First-principles data

ordered TaAs₀.₅P₀.₅ (#44); PBE; a-axis length: 3.378 Å; unit-cell edge length b: 3.418 Å; lattice parameter c: 11.59 Å
MoSi2C3 (Imm2); PBE; a-axis length: 3.047 Å; unit-cell edge length b: 9.645 Å; lattice parameter c: 4.627 Å; mass density: 4.595 g/cc; average nearest-neighbour interatomic distance: 1.913 Å; minimum nearest-neighbour distance: 1.884 Å
Al₄Te₂SeS (#156); PBE+D3(BJ); a-axis length: 3.859 Å; lattice parameter c: 16.47 Å
InGa₂As₃ (#44), Ge replacing As (Ge(As)) (next to 3 Ga and 1 In), 1 of 15 replaced; PBEsol; a-axis length: 4.099 Å; unit-cell edge length b: 12.32 Å; lattice parameter c: 5.845 Å; average distance from the dopant site to its 4 nearest neighbors: 2.475 Å; ΔV_atom/V_atom: 0.037 %